Task: estimate the revPBE result for WSbCl (P-6m2).
Answer: DOS within ~0.2 eV of EF 0.742 states/eV per atom

Q: What does RPBE give for lanthanum monoxide (Fm-3m)?
A: The DOS within ~0.2 eV of EF is 0.417 states/eV per atom and the ⟨vF⟩ is 8.496 10⁵ m/s.

Task: estimate the PW91 result for TiZn (P-6m2).
Answer: DOS within ~0.2 eV of EF 0.623 states/eV per atom and ⟨vF⟩ 3.614 10⁵ m/s

Task: estimate the DFT-LDA result for FePd2Ni3 (P4mm) (lattice parameters set to FeCo2Ni3 values).
Answer: DOS within ~0.2 eV of EF 1.378 states/eV per atom, spin polarisation in the vicinity of the Fermi level -42.68 % and largest atomic spin magnetic moment 2.326 μB

Q: What does GGA-PBE give for B2 ruthenium aluminide (at a pressure of 12 GPa)?
A: The DOS within ~0.2 eV of EF is 0.760 states/eV per atom and the ⟨vF⟩ is 5.761 10⁵ m/s.

Task: estimate the GGA-PBEsol result for Ag2PdSn (Pm) (uniaxial [100] strain of +1.6%).
Answer: DOS within ~0.2 eV of EF 0.352 states/eV per atom, energy relative to the unstrained structure 1.089 meV atom⁻¹ and uniaxial normal stress (compression negative) 1.175 GPa

Task: estimate the SCAN result for PbC3 (P-4m2) (on the lattice of GeC3).
Answer: DOS within ~0.2 eV of EF 0.027 states/eV per atom

Q: What does DFT-LDA give for NiZnSn8 (C222) (+0.75% (100) biaxial strain)?
A: The DOS within ~0.2 eV of EF is 0.489 states/eV per atom.

Task: estimate the r²SCAN result for LuRuB (P-62m).
Answer: DOS within ~0.2 eV of EF 0.728 states/eV per atom

Q: What does r²SCAN give for SnSi3Ge4 (Cm) (+1.5% biaxial strain in the (100) plane)?
A: The DOS within ~0.2 eV of EF is 0.018 states/eV per atom, the energy relative to the unstrained structure is 5.725 meV atom⁻¹ and the mean biaxial stress (tension positive) is 2.587 GPa.

Q: What does revPBE give for W2CoAl5 (P4/mmm)?
A: The DOS within ~0.2 eV of EF is 0.404 states/eV per atom, the spin polarisation in the vicinity of the Fermi level is -59.38 % and the largest atomic spin magnetic moment is 1.318 μB.

Task: estimate the revTPSS result for WMoN2 (P-3m1) (+1.5% shear strain between [1-100] and [0001]).
Answer: DOS within ~0.2 eV of EF 0.430 states/eV per atom and ⟨vF⟩ 7.444 10⁵ m/s

Task: estimate the DFT-LDA result for PdMoTe4 (P2/m) (lattice parameters set to PtMoTe4 values).
Answer: DOS within ~0.2 eV of EF 0.723 states/eV per atom

Q: What does GGA-PBEsol give for cadmium silicon phosphide (R3m)?
A: The DOS within ~0.2 eV of EF is 0.280 states/eV per atom and the ⟨vF⟩ is 3.703 10⁵ m/s.

Task: estimate the GGA-PBE result for HfVRe (Imma) (+1.5% shear strain between [001] and [100]).
Answer: DOS within ~0.2 eV of EF 0.499 states/eV per atom

Q: What does optB86b-vdW give for AgCuRu2 (Pmmm)?
A: The DOS within ~0.2 eV of EF is 1.260 states/eV per atom and the ⟨vF⟩ is 3.269 10⁵ m/s.

Task: estimate the GGA-PBEsol result for TiTaSi4 (Amm2).
Answer: DOS within ~0.2 eV of EF 0.429 states/eV per atom

Task: estimate the GGA-PBEsol result for EuZnSi (Immm).
Answer: DOS within ~0.2 eV of EF 1.703 states/eV per atom, spin polarisation in the vicinity of the Fermi level 89.97 % and largest atomic spin magnetic moment 6.499 μB

Task: estimate the GGA-PBE result for RhNiCu (I4mm) (+2% biaxial strain in the (001) plane, other dimensions held).
Answer: DOS within ~0.2 eV of EF 1.240 states/eV per atom, ⟨vF⟩ 2.780 10⁵ m/s, spin polarisation in the vicinity of the Fermi level -47.85 %, largest atomic spin magnetic moment 0.727 μB and energy relative to the unstrained structure 10.27 meV atom⁻¹

Task: estimate the GGA-PBEsol result for PtAl (P-6m2).
Answer: DOS within ~0.2 eV of EF 0.255 states/eV per atom and ⟨vF⟩ 9.485 10⁵ m/s

Q: What does GGA-PBE give for rock-salt ZnTe (Fm-3m)?
A: The DOS within ~0.2 eV of EF is 0.484 states/eV per atom and the ⟨vF⟩ is 6.610 10⁵ m/s.

Task: estimate the r²SCAN result for Hf3TiN4 (Pmm2) (uniaxial [001] strain of -0.75%) (remark: doubtful).
Answer: DOS within ~0.2 eV of EF 0.280 states/eV per atom

Task: estimate the DFT-LDA result for V2RuFe (P4/mmm).
Answer: DOS within ~0.2 eV of EF 1.345 states/eV per atom, ⟨vF⟩ 2.186 10⁵ m/s, spin polarisation in the vicinity of the Fermi level 43.08 % and largest atomic spin magnetic moment 1.065 μB

Q: What does GGA-PBEsol give for CuCdGaO3 (P3m1) (at a pressure of 4 GPa) (remark: doubtful: the average over energy may be far from the value at the Fermi level itself, and can even change the other way)?
A: The DOS within ~0.2 eV of EF is 0.572 states/eV per atom.